Computed values

compound & symmetry & system & method & result \\
\hline
NaSr4YAlCm(BO3)6 & P1, #1 & - & r²SCAN & K_0 90 GPa \\
VRu2Ir & Cmcm, #63 & - & r²SCAN & current spin polarisation (positive for majority spin) 10 %; lowest Drude plasma frequency in any crystal direction 3.99 eV; largest principal plasma frequency 5.71 eV; ρλ product 9.3 10⁻¹⁶ Ω m²; product of bulk resistivity and mean free path along the most favourable axis 6.2 10⁻¹⁶ Ω m²; resistivity scaling figure of merit ρ_0 × λ (worst axis) 12.8 10⁻¹⁶ Ω m² \\
Pt3Pb3Bi4 (1 1 1) surface & P4/m, #83 & - & r²SCAN & γ_surf 0.5 J m⁻² \\
Cu2Ga2TeSe3 & C2, #5 & - & r²SCAN & volume per atom 23 Å3/atom \\
Be2PoTe & P-4m2, #115 & - & HSE & computed E_g (direct) 2.39 eV \\
CaLa4O2N3 (10-17) surface & R-3m, #166 & - & r2SCAN+rVV10 & WF 2.1 eV \\
LaRu2AsN & Cmcm, #63 & - & r²SCAN & G-modulus 69 GPa; E 183 GPa \\
Rb2SrTa2O7 & I4/mmm, #139 & - & r²SCAN & volume per atom 15 Å3/atom \\
NaIrO3 & R-3 & - & r²SCAN & G-modulus 36 GPa; E 95 GPa \\
HfTaN2 & P63/mmc & - & r²SCAN & K_0 316 GPa \\
Cd2Zn2PSe2Br & P1, #1 & Li replacing Zn & derived from HSE06, and from the study of a defect (r2SCAN+rVV10, against HSE06's band edges, with one trapped carrier's self-interaction removed) & ΔE between dopant acceptor level E_A and nearest band edge 0.86 eV \\
BaTa24Re10Ge4 & P4/mmm, #123 & - & r2SCAN+rVV10 & D_calc 15.79 g/cm3; ΔE vs. competing phases 91 meV atom⁻¹; cohesion energy 8.01 eV per atom; density of states at the Fermi energy 0.39 per eV per atom \\
PbMg3Ti4O12 & Im-3 & (110) surface & r²SCAN & γ_surf 1.2 J m⁻² \\
LiPd2Al (3 0 1) surface & I4/mmm, #139 & - & r2SCAN+rVV10 & WF 4.0 eV \\
ZnInF3 & Pm-3m, #221 & - & r2SCAN+rVV10 & G-modulus 32 GPa; E 86 GPa \\
Lu2Ir3Al9 & Cmcm, #63 & - & r²SCAN & root mean square Fermi velocity 4.98 10⁵ m/s; plasma frequency ω_p along a 3.98 eV; b-axis plasma frequency 3.77 eV; ω_p (E ∥ c) 2.38 eV \\